{"formula": "monoclinic lutetia", "sg": "C2/m, no. 12", "xc": "DFT (r2SCAN)", "bulk modulus [GPa]": 171, "measured": "Lu2O3 (Ia-3): bulk modulus = 139 GPa (293 K)"}
{"formula": "Cs3TlBi2", "sg": "Ibam, no. 72", "xc": "r2SCAN+rVV10", "bulk modulus [GPa]": 11}
{"formula": "BaGd2NiO5", "sg": "Immm, no. 71", "xc": "r2SCAN+U+rVV10", "bulk modulus [GPa]": 144}
{"formula": "Hf5ZrC5", "sg": "Cm, no. 8", "xc": "DFT (r2SCAN)", "bulk modulus [GPa]": 206}